DFT results

LDA run on WMoS2Se2 in P-6m2 finished: electron band mass = 0.49 mₑ
GGA-PBEsol run on Sn2GeSiO8 in Cmm2, -1.2% biaxial strain in the (010) plane finished: average volume per atom = 10.1 Å³/atom
GGA-PBE run on PbZrBa2O6 in P4/mmm finished: formation energy from the elements = -2.51 eV atom⁻¹
GGA-PBE run on zinc-blende gallium bismide finished: isotropic Poisson ratio (VRH) = 0.273, polycrystalline longitudinal sound velocity = 2.986 km/s, shear sound speed (polycrystalline) = 1.668 km/s, elastic Debye temperature θD = 171.4 K